* BCl2 adsorbed on α-cristobalite SiO2(101) with 4.9 single silanols per nm², coverage 0.61 per nm², intact: r2SCAN+rVV10 (remark: at best metastable, as a reacted form is lower in r2SCAN+rVV10) Bader charge on the adsorbate (net, positive for electron loss) 0.03 e, shift in the local vacuum level above the surface upon adsorption 0.47 eV, absolute value of the Hirshfeld magnetic moment on the adsorbate 0.88 μ_B